vacant O site near the junction of HfO2 with the (001) surface of Ge (0.4 Å into the amorphous HfO2 from interface 1, the upper (001) face of Ge against HfO2, at a site bonded to 2 Ge + 1 Hf) was studied in hybrid DFT (HSE06) (remark: one site in one model), where its net spin moment (charge state -2) equals 0.00 μB and its shortest distance across the vacancy, Ge-Ge (charge state -2) equals 3.41 Å.
an N dangling bond (backed by three Al) with added F near the interface of Al2O3 on Al0.25Ga0.75N(0001) (1.3 Å into the Al0.25Ga0.75N from interface 2, the N face, (000-1), of Al0.25Ga0.75N against Al2O3) was studied in hybrid DFT (HSE06) (remark: one site in one model; the passivant doesn't stay bonded at the defect; the defect moves or rebonds away from this site), where its net spin moment (charge state -2) equals 0.00 μB, its length of the F atom's shortest bond, to Al (charge state -2) equals 1.945 Å and its intrinsic atomic orbital (IAO) charge of the F atom (charge state -2) equals -0.51 e.
Within hybrid DFT (HSE06), C on Hf's site near the interface of monoclinic HfO2(001) on amorphous SiO2 (0.4 Å into the monoclinic HfO2 from interface 2, at a site bonded to 7 O) (remark: one site in one model) is found to have a net spin moment (charge state 0) of 0.00 μB, a length of the C atom's shortest bond, to O (charge state 0) of 1.256 Å and an intrinsic atomic orbital (IAO) charge of the C atom (charge state 0) of 0.81 e.
Within hybrid DFT (HSE06), the nitrogen vacancy with an added hydrogen atom near the interface of Si3N4 deposited on the polar faces of GaN (1.5 Å deep in a-Si3N4 on Ga-face GaN (0001), interface 1) (remark: one site in one model; the passivant doesn't stay bonded at the defect; the defect moves or rebonds away from this site) is found to have a net spin moment (charge state +1) of 1 μB, a length of the H atom's shortest bond, to N (charge state +1) of 1.022 Å, an intrinsic atomic orbital (IAO) charge of the H atom (charge state +1) of 0.31 e and a largest Hirshfeld spin of one atom, on Ga (charge state +1) of 0.44 μB.
Within hybrid DFT (HSE06), interstitial O near the SiO2/4H-SiC interfaces on both polar faces (2.2 Å into the 4H-SiC from interface 2, the C face, (000-1), of 4H-SiC against SiO2, bonded to 3 Si at charge +2, bonded to 1 C + 2 Si at charge -2) (remark: one site in one model; involves a charge that breaks a bond of the interface's own) is found to have a net spin moment (charge state -2) of 0.00 μB, a length of the O atom's shortest bond, to C (charge state -2) of 1.405 Å and an intrinsic atomic orbital (IAO) charge of the O atom (charge state -2) of -0.69 e.
Within hybrid DFT (HSE06), an O vacancy near the interface of amorphous ZrO2 on amorphous Al2O3 (0.6 Å into the amorphous ZrO2 from interface 1, at a site bonded to 3 Zr) (remark: one site in one model) is found to have a net spin moment (charge state +1) of 1 μB, a shortest distance across the vacancy, Zr-Zr (charge state +1) of 3.52 Å and a largest Hirshfeld spin of one atom, on Zr (charge state +1) of 0.46 μB.
Within hybrid DFT (HSE06), a normally bonded Si-Si pair near the interface between SiO2 and the (001) face of Si0.5Ge0.5 constrained to the Si in-plane lattice parameter (1.5 Å into the Si0.5Ge0.5 from interface 1, at a site bonded to 1 Ge + 1 O + 2 Si) (remark: one site in one model) is found to have a net spin moment (charge state 0) of 0.00 μB and a shortest distance across the site, Si-Si (charge state 0) of 2.31 Å.
near-interface Zn_Al in an a-Al2O3/a-In3GaZn2O8 stack (1.3 Å from interface 1 in a-Al2O3, coordinated by 4 O) was studied in hybrid DFT (HSE06) (remark: one site in one model), where its net spin moment (charge state -1) equals 0.00 μB, its length of the Zn atom's shortest bond, to O (charge state -1) equals 1.908 Å and its intrinsic atomic orbital (IAO) charge of the Zn atom (charge state -1) equals 1.54 e.
a near-interface interstitial H atom in the HfO2-on-GaAs(110) stack (0.2 Å into the GaAs from interface 2, the lower (110) face of GaAs against HfO2, bonded to 1 O at charge +1, bonded to 2 Hf at charge -1) was studied in hybrid DFT (HSE06) (remark: one site in one model), where its net spin moment (charge state 0) equals 1 μB, its length of the H atom's shortest bond, to As (charge state 0) equals 1.915 Å, its intrinsic atomic orbital (IAO) charge of the H atom (charge state 0) equals -0.14 e and its largest Hirshfeld spin of one atom, on As (charge state 0) equals 0.26 μB.
Within hybrid DFT (HSE06), vacant O site near the junction of SiO2 with the (111) surface of Si (4.5 Å from interface 1 in a-SiO2, coordinated by 2 Si) (remark: one site in one model) is found to have a net spin moment (charge state +2) of 0.00 μB and a shortest distance across the vacancy, Si-Si (charge state +2) of 4.41 Å.
Within hybrid DFT (HSE06), interstitial O near the Al2O3/Si(001) interface (0.5 Å into the amorphous Al2O3 from interface 2, the lower (001) face of Si against Al2O3, bonded to 2 Si at charge 0, bonded to 3 Al at charge -2) (remark: one site in one model) is found to have a net spin moment (charge state 0) of 0.00 μB, a length of the O atom's shortest bond, to Si (charge state 0) of 1.613 Å and an intrinsic atomic orbital (IAO) charge of the O atom (charge state 0) of -0.87 e.
interstitial hydrogen close to the interface between pseudomorphic In0.5Ga0.5P and GaAs(001) (5.3 Å into In0.5Ga0.5P off interface 1, relaxed to 1 P bond(s) at charge +1 and to 1 Ga bond(s) at charge -1) was studied in hybrid DFT (HSE06) (remark: one site in one model; its depth differs with its charge), where its net spin moment (charge state -1) equals 0.00 μB, its length of the H atom's shortest bond, to Ga (charge state -1) equals 1.690 Å and its intrinsic atomic orbital (IAO) charge of the H atom (charge state -1) equals -0.21 e.
N substituting for the C of a C dangling bond with three Si back-bonds near the interface of Al2O3 on 4H-SiC(0001) (4H-SiC(000-1) C-face/Al2O3, interface no. 2, 1.0 Å on the semiconductor side) was studied in hybrid DFT (HSE06) (remark: one site in one model), where its net spin moment (charge state 0) equals 0.00 μB, its length of the N atom's shortest bond, to Si (charge state 0) equals 1.769 Å and its intrinsic atomic orbital (IAO) charge of the N atom (charge state 0) equals -1.03 e.
a vacancy of Mo beside O on Se's site in free-standing monolayer 2H-MoSe2 was studied in hybrid DFT (HSE06) (remark: such sites, shapes and spins missed their lab check), where its net spin moment (charge +1) equals 1 μB, its distance from the O atom to its nearest neighbour, Mo (charge +1) equals 1.92 Å, its Bader charge of the O atom (charge +1) equals -1.01 e, its distance from the O atom to its nearest neighbour, Mo (charge 0) equals 1.92 Å, its Bader charge of the O atom (charge 0) equals -1.01 e and its distance from the O atom to its nearest neighbour, Mo (charge -1) equals 1.92 Å.
Within hybrid DFT (HSE06), H_i near the a-HfO2/a-In2O3 interface (site in a-In2O3 at 0.6 Å from interface no. 1, bound to 1 O in the +1 state and to 2 Hf plus 1 In in the -1 state) (remark: one site in one model) is found to have a net spin moment (charge state 0) of 1 μB, an intrinsic atomic orbital (IAO) charge of the H atom (charge state 0) of 0.01 e and a largest Hirshfeld spin of one atom, on H (charge state 0) of 0.35 μB.
a Si vacancy with added 4 H near the interface of amorphous SiO2 on amorphous InGaZnO4 (1.8 Å into the amorphous SiO2 from interface 1) was studied in hybrid DFT (HSE06) (remark: one site in one model), where its net spin moment (charge state +2) equals 0.00 μB.
near-interface Si_Hf in an a-HfO2/a-InGaZn4O7 stack (1.0 Å from interface 1 in a-HfO2, coordinated by 7 O) was studied in hybrid DFT (HSE06) (remark: one site in one model), where its net spin moment (charge state 0) equals 0.00 μB, its length of the Si atom's shortest bond, to O (charge state 0) equals 1.625 Å and its intrinsic atomic orbital (IAO) charge of the Si atom (charge state 0) equals 1.71 e.
N at an O vacancy near the interface of amorphous Al2O3 with ZnO(11-20) (d_int = 0.5 Å (in a-Al2O3, from interface #1)) was studied in hybrid DFT (HSE06) (remark: one site in one model; the defect moves or rebonds away from this site), where its net spin moment (charge state +4) equals 1 μB, its length of the N atom's shortest bond, to O (charge state +4) equals 1.283 Å, its intrinsic atomic orbital (IAO) charge of the N atom (charge state +4) equals 0.10 e and its largest Hirshfeld spin of one atom, on N (charge state +4) equals 0.51 μB.
an In vacancy near the interface of HfO2 on In-terminated InAs(001) (6.7 Å into the InAs from interface 2, the lower cation-terminated (001) face of InAs against HfO2, at a site bonded to 4 As) was studied in hybrid DFT (HSE06) (remark: one site in one model; the defect moves or rebonds away from this site), where its net spin moment (charge state 0) equals 1 μB, its shortest distance across the vacancy, As-As (charge state 0) equals 2.48 Å and its largest Hirshfeld spin of one atom, on In (charge state 0) equals 0.20 μB.
Within hybrid DFT (HSE06), a missing O atom with added H near the Al2O3-on-As-terminated-In0.5Ga0.5As(001) interface (1.0 Å from the upper As-terminated (001) face of In0.5Ga0.5As, interface 1, into amorphous Al2O3) (remark: one site in one model) is found to have a net spin moment (charge state +1) of 0.00 μB, a length of the H atom's shortest bond, to Al (charge state +1) of 1.733 Å and an intrinsic atomic orbital (IAO) charge of the H atom (charge state +1) of -0.23 e.
Within hybrid DFT (HSE06), the hydrogen interstitial (H_i) in the vicinity of the bixbyite In2O3(001)–amorphous Al2O3 interface (0.4 Å inside a-Al2O3 from interface 2, coordinated by 1 O (q = +1) or 1 In (q = -1)) (remark: one site in one model) is found to have a net spin moment (charge state +1) of 0.00 μB, a length of the H atom's shortest bond, to O (charge state +1) of 0.968 Å and an intrinsic atomic orbital (IAO) charge of the H atom (charge state +1) of 0.40 e.
oxygen vacancy near the interface of (0001)-oriented GaN with HfO2 (interface 1, GaN (0001) (Ga face)/amorphous HfO2, d = 0.8 Å into the HfO2, site bonded to 1 Ga + 2 Hf atoms) was studied in hybrid DFT (HSE06) (remark: one site in one model), where its net spin moment (charge state +1) equals 1 μB, its shortest distance across the vacancy, Ga-Hf (charge state +1) equals 3.44 Å and its largest Hirshfeld spin of one atom, on Ga (charge state +1) equals 0.38 μB.
Within hybrid DFT (HSE06), a Ga vacancy with extra H near the interface of a-HfO2 deposited on a-InGaZnO4 (d_int = 1.0 Å (in a-InGaZnO4, from interface #1)) (remark: one site in one model) is found to have a net spin moment (charge state -1) of 1 μB, a length of the H atom's shortest bond, to O (charge state -1) of 0.990 Å, an intrinsic atomic orbital (IAO) charge of the H atom (charge state -1) of 0.37 e and a largest Hirshfeld spin of one atom, on O (charge state -1) of 0.80 μB.
Within hybrid DFT (HSE06), an O vacancy near the interface of SiO2 on GaN(1-100) (3.9 Å into the amorphous SiO2 from interface 1, at a site bonded to 2 Si) (remark: one site in one model) is found to have a net spin moment (charge state +2) of 0.00 μB and a shortest distance across the vacancy, Si-Si (charge state +2) of 3.95 Å.